- LaThB2N2 (Amm2): r2SCAN electrical resistivity at 300 K 13.8 micro-ohm cm
- AlScLi2 (Fm-3m): r2SCAN frequency of the highest optical mode at q = 0 neglecting LO–TO splitting 420 cm-1, lowest optical phonon frequency 216 cm-1, root-mean-square vibrational frequency 308 cm-1
- Li2Ca2C3O9 (C2): r2SCAN crystal density 2.54 g/cm3, signed distance to the hull of all other phases (positive above) 14 meV atom⁻¹, atomization energy per atom 5.75 eV atom⁻¹
- ThAgRbF6 (P-6): r2SCAN magnetic moment 0.00 μB/atom
- Y2CBr2 (R-3m): HSE06+D3 volume per atom 22.7 Å³ per atom
- Li2SiF6 (P-31m): r2SCAN (remark: without LO-TO splitting) highest Γ-point phonon frequency 704 cm-1
- BaZnSb2 (I4/mmm): r2SCAN heat of formation -0.74 eV atom⁻¹
- MnZrNaH6 (P4/nmm): DD-r²SCANH with spin-orbit coupling theoretical band gap 3.08 eV